First-principles data

At the r2SCAN level, tetragonal TiCrSn in I4mm shows a maximum local magnetic moment of 3.13 μB, a magnetic polarization J of 0.36 T and a modulus of the electron spin polarization P(E_F) of 73 %.